Cd3STe2 [Imm2], -3% biaxial strain in the (001) plane by r2SCAN → longest distance from Cd to its first shell of neighbours 2.821 Å, strain normal to the (001) plane 4.153 %
Cd3Sn2Se2Te3 [C2/m], -1.5% biaxial strain in the (001) plane by r2SCAN → longest distance from Cd to its first shell of neighbours 3.107 Å, strain normal to the (001) plane 1.501 %
AsCdP [C2], under 1.5 GPa by r2SCAN → longest distance from Cd to its first shell of neighbours 2.944 Å, change in volume -3.053 %
ordered Mg₀.₂₅Cd₀.₇₅O [Pmmm], (001) plane strained biaxially by +1.5% by HSE06 → longest distance from Cd to its first shell of neighbours 2.423 Å, strain normal to the (001) plane -1.272 %
Cd₂Hg₄S₃Se₃ [Cm], (100) plane strained biaxially by -2.4% by r2SCAN → longest distance from Cd to its first shell of neighbours 2.644 Å, strain normal to the (100) plane 3.614 %
MgCd2Hg2Te5 [C2/m], at 2 GPa by r2SCAN → longest distance from Cd to its first shell of neighbours 3.060 Å, change in volume -3.669 %
AsCdI [P2₁/m], (001) plane strained biaxially by -1.5% by rVV10 → longest distance from Cd to its first shell of neighbours 2.843 Å, strain normal to the (001) plane 1.829 %
Ag₂CdS₂Se₂Si [C2], (001) plane strained biaxially by -1.6% by HSE06 → longest distance from Cd to its first shell of neighbours 2.666 Å
Au₂CdGeS₄ [Pmn2₁], (100) plane strained biaxially by +1.6% by r2SCAN → longest distance from Cd to its first shell of neighbours 3.018 Å, strain normal to the (100) plane -0.984 %
Mg₄ZnCdO₆ (magnesium zinc cadmium oxide) [C2], uniaxial strain ε = -1% along [010] by HSE06 → longest distance from Cd to its first shell of neighbours 2.309 Å, mean transverse strain 0.248 %